First-principles data

With r²SCAN+rVV10, we obtain for the NiAs-type BeSe (21-30) surface (remark: perhaps lowered by a distortion) an E_surf of 0.4 J m-2.